{"compound": "ordered In0.5Ga0.5Sb(100) slab", "space_group": "#31", "system": "8.9 Å slab", "method": "DFT-r2SCAN", "computed smallest valence-to-conduction band gap at the same k-point [eV]": 1.115, "experiment": "bulk In0.5Ga0.5Sb (alloy, F-43m): band gap = 0.43 eV"}
{"compound": "In3TeSeS", "space_group": "#8", "method": "HSE06@PBE", "computed smallest valence-to-conduction band gap at the same k-point [eV]": 0.846}